DFT results

Q: What does PBEsol ΔSCF on r2SCAN geometries give for a complex of Si at the As position and a Ga-on-As antisite in GaAs (charge -1, atom: As with 4 Ga at 2.42 to 2.46 Å, 4.0 Å from the defect) (remark: such values missed their lab check; one k-point can split like atoms by about 0.3 eV)?
A: The As 3d binding energy shift with respect to the pristine bulk is -0.38 eV.